r²SCAN + T-matrix and Boltzmann transport predicts that Niᵢ in zincblende indium monophosphide (space group F4̄3m) (neutral point defects, number density 1·10²⁰ cm⁻³) (remark: this method missed its lab check) has a mean phonon-defect scattering rate τ⁻¹ at a frequency of 0.5 THz of 0.049 ns⁻¹, a mean phonon-defect scattering rate τ⁻¹ at a frequency of 1 THz of 4.7 ns⁻¹, a mean phonon-defect scattering rate τ⁻¹ at a frequency of 1.5 THz of 84 ns⁻¹, a mean phonon-defect scattering rate τ⁻¹ at a frequency of 2 THz of 67 ns⁻¹ and a mean phonon-defect scattering rate τ⁻¹ at a frequency of 3 THz of 67 ns⁻¹.
B2GP-PLYP-D3(BJ)//ωB97X-D3(BJ) gives the gas-phase electron-impact dissociative ionization e + C₂F₅CN → C₂F₅⁺ + CN + 2e (parent molecule: pentafluoropropionitrile) (remark: this method's mean absolute error is over its lab check's limit) a minimum energy thermochemically required for the reaction at 0 K of 14.12 eV.
r²SCAN+rVV10 predicts that hydroxylated monoclinic ZrO2(-111), with 4.5 bridging OH per nm², after replacing 1.5 OH per nm² by F (1.33 nm² cell) (remark: from a provisional projection) has a baseline mean ICOHP per surviving Zr–O back bond, prior to modification, surface Zr that goes on to bond 1 added F of -3.87 eV and a bond-averaged ICOHP for intact back bonds from surface Zr with 1 added F to neighboring O, after modification of -3.85 eV.
DD-PBE0 gives interstitial Cl in amorphous In-Ga-Zn-O with an In:Ga:Zn atomic ratio of 2:1:2 (at a site where it rests at charge -1 as a chloride ion, with Cl bonded to Zn at 2.42 Å, In at 2.62 Å, In at 2.72 Å, Zn at 2.84 Å, Fermi level at the conduction band minimum, against ½Cl2) (remark: a learned potential made the glass; not checked against measurements; one site in one model) a defect formation energy, q = -1 of -1.28 eV.